DFT results

Task: estimate the PBEsol+D3 result for triclinic Cd3Hg3S4Se2 (P1, No. 1) (1/1 SL) (remark: doubtful: it includes the strain energy of another functional's geometry).
Answer: formation energy -0.42 eV/atom

Task: estimate the WC result for TiVB2 (Amm2) (1 + 1 superlattice) (remark: doubtful: it includes the strain energy of another functional's geometry).
Answer: formation energy -0.88 eV/atom

Task: estimate the r2SCAN meta-GGA result for tetragonal ordered TaZrInAl0.5Ga0.5 (P4mm, No. 99) (3/3 SL).
Answer: formation energy -0.26 eV/atom

Q: What does r2SCAN meta-GGA give for LaYFe2C4 (P1) (1 + 1 superlattice) (remark: doubtful)?
A: The formation energy is -0.27 eV/atom.

Task: estimate the PET-OMat-S (machine-learned potential) result for orthorhombic Co3Pt (Pmmn, No. 59).
Answer: formation energy -0.08 eV/atom

Task: estimate the r2SCAN+rVV10 result for monoclinic MnAlB (C2/m, No. 12).
Answer: formation energy -0.22 eV/atom

Q: What does HSE06 hybrid DFT give for rhombohedral SrAsH (R3m, No. 160)?
A: The formation energy is -0.81 eV/atom.

Task: estimate the TPSS result for trigonal Ag4Au2InSn (P3m1, No. 156) (2/2 SL).
Answer: formation energy 0.02 eV/atom